We ran GGA-PBEsol on HgZn3S3Te (P3m1) (remark: without LO-TO splitting) and found that its highest optical phonon frequency at Γ is 321 cm^-1.
We ran r²SCAN on CaSnTe2 (R-3m) and found that its hole effective mass m_h* harmonically averaged over directions is 0.242 mₑ.